Calculated properties

r²SCAN gives rhombohedral Sc2PdZn16 (space group R3m, no. 160) a nearest neighbours (Zn–Zn) of 2.48 Å, a nearest neighbours (Pd–Zn) of 2.61 Å, a nearest neighbours (Sc–Zn) of 2.96 Å and a nearest neighbours (Sc–Pd) of 3.02 Å.
r2SCAN+rVV10 gives SrScBi (space group I4/mmm) a states at Fermi level with spin-orbit coupling of 0.66 per eV per atom.
r²SCAN predicts that tetragonal Y2MgPd4Ge3 (space group P-4m2, no. 115) has an electrons per atom (filled shells, Y 4d) of 2.0, a band centre from the Fermi level (filled shells, Y 4d) of -2.34 eV, an electrons per atom (filled shells, Pd 4d) of 9.3, a band centre from the Fermi level (filled shells, Pd 4d) of -3.65 eV, an electrons per atom (filled shells, Ge 4s) of 1.4 and a band centre from the Fermi level (filled shells, Ge 4s) of -9.11 eV.
r²SCAN gives trigonal Ba3CeNp2O9 (space group P-3m1, no. 164) a hole mass (in the ab plane) of 8.5 m_e and a hole mass (along c) of 13 m_e.